Simulation summary

According to DFT (PBEsol), gray tin (tin) ((110) in-plane biaxial strain of +0.5%) has a calculated band gap of 0.00 eV. In the lab, unstrained Sn (α (gray tin), Fd-3m) shows a band gap of 0.0 eV (zero-gap).

According to HSE06 hybrid DFT, CoFe2Au6Zr3 (C2/m) has a calculated band gap of 0.00 eV.

At the HSE12s level, PbAg2Se2 (I4/mmm) shows a calculated band gap of 0.80 eV.

At the GW (G0W0 from PBEsol) level, ferroelectric lithium tantalate (+1.6% biaxial strain in (10-10), no Poisson relaxation) shows a calculated band gap of 5.43 eV. When unstrained LiTaO3 (R3c) is measured, the band gap is 4.7 eV.

At the HSE12s level, SnAl2S (I-42d) shows a calculated band gap of 1.38 eV.

At the evGW0@PBEsol level, ordered In0.25Ga0.5Al0.25As (Pmm2) (in the InGa2AlP4 lattice) shows a calculated band gap of 1.56 eV.

According to MVS, Zn3SSeTe (Imm2) has a calculated band gap of 2.40 eV.

According to HSE06 hybrid DFT, CaSc2In3 (P2/m) has a calculated band gap of 0.00 eV.

At the GW (G0W0 from r2SCAN) level, CaPbMo2O8 (I-4) shows a calculated band gap of 4.78 eV.

According to HSE06 hybrid DFT, ordered In0.25Al0.75P0.75As0.25 (P3m1) has a calculated band gap of 2.12 eV.

According to HSE06 hybrid DFT, SnMgTe (F-43m) has a calculated band gap of 0.00 eV.

At the DFT-LDA level, Ga6InP7 (Imm2) (+2.4% biaxial strain in (001), no Poisson relaxation) shows a calculated band gap of 0.93 eV.